DFT results

DD-PBE0 on HSE06 geometries run on GaAs, W substituting for Ga (W_{Ga}), charge 0, spin 1/2, about D2d symmetry, nucleus: Ga with 4 As at 2.45 to 2.47 Å, 4.02 Å from the atom with the most spin, mean of 4 alike (remark: the ground state is unsure) finished: net unpaired spin inside the atomic Voronoi polyhedron = 0.024 electrons
hybrid DFT (HSE06) run on β-Ga2O3 (C2/m), Ti-F pair (Ti_{Ga}–F_{O}), charge +1, spin 1/2, on the O site with 3 Ga at a mean 1.91 Å and the Ga site with 6 O at a mean 2.00 Å, about C1 symmetry, nucleus: Ga with 4 O at 1.83 to 1.86 Å, 3.34 Å from the atom with the most spin finished: net unpaired spin inside the atomic Voronoi polyhedron = 0.003 electrons, site-projected net spin of s character (PAW sphere) = 0.002 electrons, l = 1 component of the spin population in the atom's PAW sphere = 0.002 electrons
PBEsol on HSE06 geometries run on monoclinic HfO2, La-C pair (La_{Hf}–C_{O}), charge 0, spin 1/2, on the O site with 4 Hf at a mean 2.20 Å, about C1 symmetry, nucleus: Hf with 6 O at 2.00 to 2.35 Å and 1 C at 2.13 Å, 2.13 Å from the atom with the most spin finished: net unpaired spin inside the atomic Voronoi polyhedron = 0.009 electrons
DD-PBE0 on HSE06 geometries run on AlN, Cr substituting for Al (Cr_{Al}), charge -1, spin 2, about C3v symmetry, nucleus: Cr with 4 N at 2.03 to 2.07 Å, part of the defect and with the most spin finished: net unpaired spin inside the atomic Voronoi polyhedron = 3.570 electrons